Q: What does r2SCAN+rVV10 give for a freestanding sheet of orthorhombic Pb5SnSe6 (lead tin selenide) in #38 (number of layers: 1)?
A: The mean distance to the nearest neighbour is 2.775 Å, the height between the outermost atoms is 2.833 Å, the lattice constant a is 4.350 Å and the lattice constant b is 13.04 Å.

Q: What does optB86b-vdW give for a slab model of the (010) surface of Pt5Ni intermetallic (approximately 12 Å thick, with Ir on the outermost Pt sites)?
A: The work function is 5.85 eV.

Q: What does hybrid DFT (HSE06) give for a Li_Cu center (site 3 of 3) in orthorhombic Sr2Cu4AlGe3 (strontium copper aluminum germanide) in #21 (1 of 12 replaced)?
A: The substitution energy is 0.23 eV.

Task: estimate the DFT-PBEsol result for TiPdAu in I4mm.
Answer: lowest optical phonon at the zone centre (negative if imaginary) 136.0 cm⁻¹